Computed values

According to PET-OMat-S (machine-learned potential), Ta4CuNiAl4 in Amm2, #38 (remark: without LO-TO splitting) has a highest phonon wavenumber at q = 0 (without LO–TO splitting) of 341 cm⁻¹.

At the r²SCAN level, Ca4PbTe5 in I4/mmm, #139 shows a V/N of 33.1 Å3/atom.

At the WC level, CsRbPb2F6 in Pm (remark: doubtful) shows an average electron effective mass of 1.03 m_e.

According to HSE06+D3, P2SSe2 in R-3m, #166 has a calculated Eg^dir of 0.825 eV.

According to SevenNet-l3i5 (machine-learned potential), BaReN3 in Cmcm, #63 has a GH of 27.58 GPa, a Young's modulus (Voigt–Reuss–Hill average) of 73.44 GPa, a Poisson's ratio from the Hill-averaged bulk and shear moduli of 0.332, a longitudinal wave speed cL in a polycrystal of 3.864 km s⁻¹, a S-wave velocity of the polycrystalline material of 1.940 km s⁻¹ and a θD^el of 254.1 K.

At the r²SCAN level, Ni3FeAl4 in P4/mmm, #123 shows a formation energy of -0.55 eV atom⁻¹.

At the r²SCAN level, CsBeP in P63/mmc, #194 shows a formation energy of -0.46 eV atom⁻¹.

At the r²SCAN level, Ta2PtCu3 in R-3m, #166 (remark: without LO-TO splitting) shows a highest phonon wavenumber at q = 0 (without LO–TO splitting) of 347 cm⁻¹.